Simulation summary

Zr3Fe2Ge4 (C2/m); r²SCAN; elastic modulus c46 9.8 GPa
Sr3CrSbO7 (I4mm); r2SCAN+U; elastic modulus c11 289 GPa; elastic modulus c12 59.6 GPa; elastic modulus c13 72.7 GPa; elastic modulus c33 207 GPa; elastic modulus c44 69.3 GPa; elastic modulus c66 84.7 GPa
Ba2BiCu2S5 (C2/m); r²SCAN; elastic modulus c11 79.2 GPa; elastic modulus c12 46.3 GPa; elastic modulus c13 42.2 GPa; elastic modulus c22 110 GPa; elastic modulus c23 29.2 GPa; elastic modulus c33 79.1 GPa
BaCo4InO7 (P1); r2SCAN+U; elastic modulus c24 -2.2 GPa; elastic modulus c25 0.0 GPa; elastic modulus c26 0.0 GPa; elastic modulus c34 1.2 GPa; elastic modulus c35 0.9 GPa; elastic modulus c36 -2.3 GPa